transition-state theory on optB88-vdW//r2SCAN+rVV10 predicts that the reaction [C6H6N]* + TiI4 → I* + [C6H6N]TiI3 at a full inhibitor layer of aniline (bound by aniline → C6H6N* + ½ H2; 5.4 per nm²), less one molecule per cell, on bare copper(111) (1.48 nm² supercell, gas pressure 10 Pa) (remark: not checked against measurements; a lower path may exist; from a constrained structure, not a true saddle; with estimated vibrations) has a log10 of the forward rate constant from the adsorbed state (s⁻¹) at 400 °C of -6.0.